Relaxed structures from a DFT study of these cases:
- interstitial S in Mo2C (Pbcn)
- a neutral C vacancy in Mo2C (Pbcn)
- S trapped at a vacancy of C in Mo2C (Pbcn)
- a neutral Mo vacancy in Mo2C (Pbcn)
- S trapped at a vacancy of Mo in Mo2C (Pbcn)
- S migration by the interstitial mechanism in Mo2C (Pbcn); at rest S takes a site of C and pushes that atom out

They can include metastable forms, forms that only their symmetry keeps from distorting, and reference structures, such as a clean host or a free molecule. Many lattices were held, and may come from another functional. Learned potentials proposed many of the starting structures, and made any amorphous part.

A supercell (48 C, 95 Mo and 1 S atoms), relaxed in r2SCAN:
144
Lattice="0 -6.053 -10.4277 0 -6.053 10.4277 -14.1713 -6.053 0" pbc="T T T"
C -9.441 -9.822 -9.12
C -2.349 -6.823 -9.107
Mo -10.582 -11.385 -8.215
Mo -5.934 -8.339 -8.229
Mo -1.185 -5.362 -8.211
Mo -13.015 -12.847 -7.419
Mo -8.245 -9.825 -7.407
Mo -3.588 -6.776 -7.381
C -11.812 -11.374 -6.522
C -9.452 -8.345 -6.516
C -4.732 -8.341 -6.518
C -2.357 -5.316 -6.513
Mo -10.602 -12.851 -5.625
Mo -10.642 -9.831 -5.628
Mo -5.933 -9.821 -5.636
Mo -5.896 -6.796 -5.629
Mo -1.157 -6.804 -5.613
Mo -12.97 -14.402 -4.784
Mo -13.004 -11.383 -4.8
Mo -8.287 -11.377 -4.805
Mo -12.963 -8.336 -4.801
Mo -8.245 -8.344 -4.803
Mo -3.53 -8.329 -4.802
Mo -3.563 -5.308 -4.8
C -11.804 -12.858 -3.907
C -7.081 -12.857 -3.906
C -14.169 -9.848 -3.934
C -9.438 -9.834 -3.914
C -4.745 -9.811 -3.927
C -0.005 -9.835 -3.891
C -7.092 -6.788 -3.91
C -2.365 -6.796 -3.906
Mo -10.639 -14.392 -3.018
Mo -10.587 -11.382 -3.016
Mo -5.879 -11.371 -3.026
Mo -10.627 -8.343 -3.032
Mo -5.946 -8.338 -3.017
Mo -1.212 -8.349 -3.008
Mo -5.883 -5.31 -3.022
Mo -1.153 -5.334 -3.02
Mo -1.171 -2.342 -3.034
Mo -12.928 -9.861 -2.251
Mo -12.966 -15.861 -2.193
Mo -13.002 -12.859 -2.182
Mo -8.285 -12.842 -2.193
Mo -8.247 -9.818 -2.189
Mo -3.542 -9.733 -2.233
Mo -12.982 -6.86 -2.187
Mo -8.284 -6.79 -2.187
Mo -3.573 -6.767 -2.193
Mo -3.509 -3.736 -2.183
C -9.433 -14.386 -1.303
C -11.794 -11.38 -1.298
C -7.084 -11.36 -1.298
C -2.612 -11.296 -1.335
C -14.129 -8.447 -1.344
C -9.444 -8.344 -1.302
C -4.744 -8.314 -1.298
C -0.007 -8.333 -1.297
C -7.08 -5.301 -1.301
C -2.373 -5.3 -1.308
Mo -1.19 -9.882 -0.451
Mo -10.624 -15.867 -0.41
Mo -10.608 -12.859 -0.405
Mo -5.887 -12.842 -0.407
Mo -10.666 -9.813 -0.4
Mo -5.949 -9.804 -0.407
Mo -10.607 -6.807 -0.416
Mo -5.886 -6.78 -0.409
Mo -1.158 -6.771 -0.419
Mo -5.923 -3.754 -0.42
Mo -1.179 -3.78 -0.424
Mo -12.985 -14.386 0.432
Mo -8.237 -14.396 0.415
Mo -8.289 -11.364 0.419
Mo -13.005 -11.346 0.423
Mo -12.944 -8.377 0.369
Mo -8.242 -8.34 0.414
Mo -3.539 -8.328 0.428
Mo -8.28 -5.31 0.418
Mo -3.57 -5.314 0.419
Mo -12.885 -17.287 0.47
Mo -3.566 -11.401 0.471
Mo -3.507 -2.266 0.452
C -11.809 -12.847 1.309
C -7.091 -12.844 1.308
C -9.451 -9.818 1.309
C -4.717 -9.83 1.301
C -0.055 -9.831 1.336
C -11.821 -6.809 1.298
C -7.079 -6.794 1.307
C -2.356 -6.79 1.302
C -4.711 -3.749 1.299
C -0.015 -3.743 1.309
Mo -10.647 -14.396 2.192
Mo -10.611 -11.366 2.2
Mo -5.901 -11.355 2.198
Mo -10.642 -8.338 2.206
Mo -5.921 -8.339 2.194
Mo -1.207 -8.336 2.206
Mo -5.887 -5.301 2.189
Mo -1.153 -5.323 2.204
Mo -1.245 -2.305 2.232
Mo -12.968 -15.875 3.024
Mo -8.287 -12.856 3.026
Mo -13.011 -12.85 3.019
Mo -12.987 -9.823 3.031
Mo -8.248 -9.823 3.022
Mo -3.527 -9.81 3.027
Mo -8.28 -6.804 3.022
Mo -3.561 -6.789 3.021
Mo -3.512 -3.754 3.021
C -14.168 -14.387 3.914
C -11.816 -11.367 3.918
C -7.091 -11.365 3.913
C -14.164 -8.34 3.923
C -9.444 -8.343 3.916
C -4.723 -8.336 3.913
C -7.082 -5.316 3.91
C -2.361 -5.311 3.914
Mo -10.606 -12.848 4.799
Mo -10.651 -9.822 4.803
Mo -5.922 -9.822 4.804
Mo -1.201 -9.818 4.793
Mo -5.882 -6.793 4.802
Mo -1.163 -6.798 4.813
Mo -1.2 -3.769 4.812
Mo -13.019 -11.37 5.634
Mo -8.286 -11.365 5.626
Mo -8.241 -8.343 5.63
Mo -3.521 -8.335 5.636
Mo -3.557 -5.309 5.639
C -11.801 -12.853 6.509
C -9.447 -9.821 6.516
C -4.716 -9.818 6.527
C -2.343 -6.812 6.552
Mo -10.598 -11.367 7.397
Mo -5.937 -8.358 7.418
Mo -1.194 -5.313 7.477
Mo -8.24 -9.819 8.233
Mo -3.657 -6.716 8.189
C -11.771 -11.359 9.101
C -4.694 -8.308 9.135
S -0.529 -6.127 9.775

A supercell (48 C, 95 Mo and 1 S atoms), relaxed in r2SCAN:
144
Lattice="0 -6.053 -10.4277 0 -6.053 10.4277 -14.1713 -6.053 0" pbc="T T T"
C -9.439 -9.819 -9.12
C -2.361 -6.79 -9.118
Mo -10.61 -11.361 -8.24
Mo -5.939 -8.342 -8.219
Mo -1.149 -5.313 -8.22
Mo -13.013 -12.845 -7.408
Mo -8.243 -9.824 -7.403
Mo -3.564 -6.792 -7.411
C -11.802 -11.364 -6.517
C -9.441 -8.341 -6.521
C -4.721 -8.338 -6.515
C -2.369 -5.311 -6.511
Mo -10.604 -12.841 -5.628
Mo -10.65 -9.811 -5.63
Mo -5.921 -9.828 -5.627
Mo -5.883 -6.791 -5.628
Mo -1.164 -6.805 -5.635
Mo -12.921 -8.364 -4.855
Mo -12.966 -14.405 -4.797
Mo -13.017 -11.385 -4.815
Mo -8.29 -11.352 -4.797
Mo -8.236 -8.338 -4.81
Mo -3.525 -8.334 -4.794
Mo -3.558 -5.306 -4.782
C -11.808 -12.854 -3.917
C -7.099 -12.842 -3.915
C -14.132 -9.819 -3.94
C -9.457 -9.799 -3.907
C -4.721 -9.818 -3.908
C -7.089 -6.796 -3.916
C -2.348 -6.8 -3.904
Mo -10.666 -8.314 -3.07
Mo -10.651 -14.398 -3.027
Mo -10.625 -11.349 -3.033
Mo -5.907 -11.348 -3.032
Mo -5.933 -8.346 -3.015
Mo -1.188 -8.348 -3.03
Mo -5.9 -5.314 -3.037
Mo -1.149 -5.305 -3.026
Mo -1.156 -2.289 -3.046
Mo -12.942 -15.874 -2.18
Mo -13.001 -12.867 -2.188
Mo -8.293 -12.832 -2.194
Mo -12.977 -9.862 -2.181
Mo -8.254 -9.802 -2.185
Mo -3.528 -9.817 -2.196
Mo -8.29 -6.797 -2.195
Mo -3.568 -6.779 -2.207
Mo -3.531 -3.749 -2.176
S -13.403 -7.547 -1.777
C -14.17 -14.388 -1.303
C -9.433 -14.378 -1.311
C -11.801 -11.362 -1.296
C -2.357 -11.362 -1.303
C -7.101 -11.341 -1.308
C -9.5 -8.296 -1.314
C -4.725 -8.326 -1.305
C -7.095 -5.316 -1.308
C -2.364 -5.317 -1.315
C -2.235 -2.28 -1.274
Mo -10.64 -15.825 -0.403
Mo -10.604 -12.835 -0.418
Mo -5.898 -12.816 -0.415
Mo -10.65 -9.797 -0.43
Mo -5.925 -9.809 -0.41
Mo -1.183 -9.826 -0.416
Mo -5.888 -6.787 -0.413
Mo -1.153 -6.789 -0.407
Mo -10.563 -6.686 -0.399
Mo -5.963 -3.778 -0.384
Mo -1.163 -3.82 -0.401
Mo -1.135 -0.731 -0.377
Mo -12.966 -17.373 0.426
Mo -12.972 -14.379 0.421
Mo -8.239 -14.39 0.411
Mo -13.007 -11.367 0.419
Mo -8.294 -11.357 0.416
Mo -3.549 -11.346 0.413
Mo -12.995 -8.348 0.433
Mo -8.249 -8.34 0.398
Mo -3.524 -8.339 0.414
Mo -8.313 -5.327 0.412
Mo -3.553 -5.308 0.419
Mo -3.558 -2.269 0.417
C -11.798 -12.848 1.303
C -7.086 -12.838 1.301
C -14.161 -9.832 1.326
C -9.459 -9.813 1.296
C -4.719 -9.814 1.305
C -0.007 -9.816 1.307
C -11.823 -6.797 1.278
C -7.091 -6.802 1.301
C -2.368 -6.796 1.305
C -4.732 -3.773 1.318
Mo -10.635 -14.383 2.184
Mo -10.609 -11.364 2.19
Mo -5.881 -11.362 2.192
Mo -10.662 -8.337 2.179
Mo -5.93 -8.338 2.191
Mo -1.202 -8.337 2.18
Mo -5.88 -5.327 2.198
Mo -1.162 -5.319 2.198
Mo -1.194 -2.288 2.2
Mo -12.97 -15.881 3.021
Mo -13.01 -12.852 3.008
Mo -8.275 -12.85 3.017
Mo -12.977 -9.832 3.041
Mo -8.251 -9.817 3.011
Mo -3.524 -9.819 3.026
Mo -8.291 -6.794 3.022
Mo -3.569 -6.79 3.028
Mo -3.518 -3.755 3.016
C -11.809 -11.368 3.911
C -7.087 -11.364 3.908
C -14.168 -8.338 3.917
C -9.457 -8.34 3.902
C -4.724 -8.34 3.909
C -0.011 -8.333 3.897
C -7.089 -5.316 3.912
C -2.359 -5.31 3.92
Mo -10.582 -12.821 4.774
Mo -10.644 -9.817 4.797
Mo -5.924 -9.82 4.798
Mo -1.191 -9.815 4.79
Mo -5.895 -6.802 4.801
Mo -1.141 -6.782 4.807
Mo -1.197 -3.77 4.822
Mo -12.999 -11.418 5.615
Mo -8.287 -11.362 5.619
Mo -8.258 -8.34 5.626
Mo -3.517 -8.344 5.62
Mo -3.566 -5.313 5.626
C -11.814 -12.859 6.479
C -14.126 -9.855 6.529
C -9.464 -9.842 6.524
C -4.728 -9.822 6.513
C -2.353 -6.802 6.52
Mo -10.659 -11.377 7.396
Mo -5.961 -8.344 7.384
Mo -1.244 -5.252 7.371
Mo -8.241 -9.815 8.22
Mo -3.54 -6.84 8.263
C -11.796 -11.345 9.133
C -4.861 -8.348 9.133
